Simulation summary

crystal & symmetry & theory & cell volume per atom [Å3/atom] \\
\hline
YCrS3 & Pnma & DFT (r2SCAN) & 19.1 \\